According to PBEsol, mohite (dicopper tin trisulfide) (-1% uniaxial strain along [001]) has a d_max from S to its first coordination shell of 2.519 Å and a mean lateral strain ε_lat of 0.332 %.
At the r2SCAN level, RaSnO3 (space group Pm-3m) shows a formation enthalpy of -2.37 eV per atom.